Computed values

| Compound | Case | Theory | Remark | Result |
|---|---|---|---|---|
| (2×1)-O/Mo(110) with 1/2 ML of O at 3-fold sites | reaction aniline → NHPh* + H* (by N-H scission, with the H going to the surface's O), 1.12 nm² cell, gas at 10 Pa | transition-state theory on r²SCAN+rVV10 | this method missed its lab check on sticking probabilities; the product can fall back, so it assumes a further step that takes 1 s; with estimated vibrations | log₁₀ of the net reaction rate per surface site (s⁻¹) at 150 °C, side reactions ignored -4.0; log₁₀ of the net reaction rate per surface site (s⁻¹) at 250 °C, side reactions ignored -4.9; log₁₀ of the net reaction rate per surface site (s⁻¹) at 350 °C, side reactions ignored -6.4; log₁₀ of the net reaction rate per surface site (s⁻¹) at 450 °C, side reactions ignored -7.5 |
| amorphous SiO2 with 4.1 OH per nm² | reaction O-[C3H9Si]* + Hf(NEtMe)4 → O-Hf(NEtMe)3* + [C3H9Si]NEtMe (Hf(NEtMe)4 = tetrakis(ethylmethylamido)hafnium) at a full inhibitor layer of (dimethylamino)trimethylsilane (bound by SiMe3(NMe2) + H* → SiC3H9* + C2H7N; 2.8 per nm²), less one molecule per cell,, 1.45 nm² cell, gas at 10 Pa | transition-state theory on ωB97M-V//r²SCAN+rVV10 | not checked against measurements; one patch of a glass that a learned potential made; other bonds change too; the slab has a lower form; with estimated vibrations | log₁₀ of the net reaction rate per surface site (s⁻¹) at 150 °C, side reactions ignored -22.5; log₁₀ of the net reaction rate per surface site (s⁻¹) at 250 °C, side reactions ignored -19.7; log₁₀ of the net reaction rate per surface site (s⁻¹) at 350 °C, side reactions ignored -17.8 |
| OH- and NH-terminated β-Si3N4(0001) (6.0 OH/nm², 6.0 NH/nm²) | reaction O-H* + HfCp(OMe)3 → O-Hf(C5H5)(OMe)2* + MeOH (HfCp(OMe)3 = (cyclopentadienyl)trimethoxohafnium), 1.50 nm² cell, gas at 10 Pa | transition-state theory on r²SCAN+rVV10 | this method missed its lab check on sticking probabilities; the slab has a lower form | log₁₀ of the net reaction rate per surface site (s⁻¹) at 150 °C, side reactions ignored 4.1; log₁₀ of the net reaction rate per surface site (s⁻¹) at 250 °C, side reactions ignored 3.9; log₁₀ of the net reaction rate per surface site (s⁻¹) at 350 °C, side reactions ignored 3.0; log₁₀ of the net reaction rate per surface site (s⁻¹) at 450 °C, side reactions ignored 1.9 |
| TiN (100), bare | reaction toluidine → C7H8N* + H* (by C-H scission, with the H going to the surface's N; toluidine = p-toluidine), 1.16 nm² cell, gas at 10 Pa | transition-state theory on r²SCAN+rVV10 | this method missed its lab check on sticking probabilities; the product can fall back, so it assumes a further step that takes 1 s; with estimated vibrations | log₁₀ of the net reaction rate per surface site (s⁻¹) at 150 °C, side reactions ignored -11.4; log₁₀ of the net reaction rate per surface site (s⁻¹) at 250 °C, side reactions ignored -9.7; log₁₀ of the net reaction rate per surface site (s⁻¹) at 350 °C, side reactions ignored -10.3; log₁₀ of the net reaction rate per surface site (s⁻¹) at 450 °C, side reactions ignored -10.8 |
| amorphous Al2O3 film surface with an areal OH density of 7.2/nm² | reaction O-H* + Ru(cymene)(chd) → O-Ru(cymene)(chd·H)* (Ru(cymene)(chd) = (1,3-cyclohexadiene)(p-cymene)ruthenium), 1.11 nm² cell, gas at 10 Pa | transition-state theory on optB88-vdW//r²SCAN+rVV10 | r2SCAN+rVV10 missed its lab check on sticking probabilities; a lower path may exist; crowded by its periodic images; includes a surface proton's move; one patch of a glass that a learned potential made; the product can fall back, so it assumes a further step that takes 1 s; the saddle may be that of another motion; the slab has a lower form | log₁₀ of the net reaction rate per surface site (s⁻¹) at 150 °C, side reactions ignored -9.2; log₁₀ of the net reaction rate per surface site (s⁻¹) at 250 °C, side reactions ignored -8.9; log₁₀ of the net reaction rate per surface site (s⁻¹) at 350 °C, side reactions ignored -10.1; log₁₀ of the net reaction rate per surface site (s⁻¹) at 450 °C, side reactions ignored -10.9 |
| amorphous HfO2 film surface with an areal OH density of 6.7/nm² | reaction C5H13O2Si* + H2O → C5H14O3Si + H* at a full inhibitor layer of trimethoxy(propyl)silane (bound by Si(nPr)(OMe)3 + H* → SiC5H13O2* + CH4O; 2.5 per nm²), 1.19 nm² cell, gas at 10 Pa | transition-state theory on r²SCAN+rVV10 | this method missed its lab check on layers' densities and losses; a higher saddle may lie on the way; one patch of a glass that a learned potential made; the loss may only thin the layer; with estimated vibrations | log₁₀ of the net reaction rate per surface site (s⁻¹) at 150 °C, side reactions ignored -8.3; log₁₀ of the net reaction rate per surface site (s⁻¹) at 250 °C, side reactions ignored -6.6; log₁₀ of the net reaction rate per surface site (s⁻¹) at 350 °C, side reactions ignored -5.5; log₁₀ of the net reaction rate per surface site (s⁻¹) at 450 °C, side reactions ignored -4.7 |
| bare copper(111) | reaction SiH2I2 → SiHI2* + H* at a full inhibitor layer of butanethiol (bound by BuSH → C4H9S* + ½ H2; 6.1 per nm²), 1.48 nm² cell, gas at 10 Pa | transition-state theory on r²SCAN+rVV10 | not checked against measurements; a higher saddle may lie on the way; an unconfirmed saddle; assumes that the H is carried off; other bonds change too; the inhibitors move aside, over an unknown barrier; with estimated vibrations | log₁₀ of the net reaction rate per surface site (s⁻¹) at 250 °C, side reactions ignored -18.9; log₁₀ of the net reaction rate per surface site (s⁻¹) at 400 °C, side reactions ignored -14.5; log₁₀ of the net reaction rate per surface site (s⁻¹) at 550 °C, side reactions ignored -11.6 |
| monoclinic ZrO2(-111), hydroxylated (4.5 bridging OH per nm²) | reaction [C4H10O3P]H* + MoCl5 → [C4H10O3P]MoCl4* + HCl at a full inhibitor layer of butylphosphonic acid (bound by BuPO3H2 + OH* → PC4H10O3* + H2O; 4.5 per nm²), less one molecule per cell,, 1.33 nm² cell, gas at 10 Pa | transition-state theory on rev-vdW-DF2//r²SCAN+rVV10 | not checked against measurements; a chelated product may be lower; an unconfirmed saddle; the reference layer relaxed to a lower form; the separated products may be too high; with estimated vibrations | log₁₀ of the net reaction rate per surface site (s⁻¹) at 250 °C, side reactions ignored -3.3; log₁₀ of the net reaction rate per surface site (s⁻¹) at 400 °C, side reactions ignored -2.7; log₁₀ of the net reaction rate per surface site (s⁻¹) at 550 °C, side reactions ignored -2.3 |